Computed values

1. monoclinic HfO2, Ti(i) center, M_tot = 1 μ_B at q = -1, M_tot = 0 μ_B at q = -2: r²SCAN (remark: one charge would lose its carrier to a band; such values missed their lab check) relaxation energy (charge -1, from the geometry of charge -2) 0.59 eV, Huang Rhys factor (charge -1, from the geometry of charge -2) 17, effective phonon energy (charge -1, along the -1/-2 configuration coordinate) 24 meV, relaxation energy (charge -2, from the geometry of charge -1) 0.55 eV, Huang Rhys factor (charge -2, from the geometry of charge -1) 15, effective phonon energy (charge -2, along the -1/-2 configuration coordinate) 22 meV
2. reaction SiF3CH3* → CH3* + SiF3* on Si-terminated MnP-type RhSi(011) (axes b < a < c): r2SCAN+rVV10//rev-vdW-DF2 (remark: not checked against measurements) reaction energy (each species adsorbed separately) -0.93 eV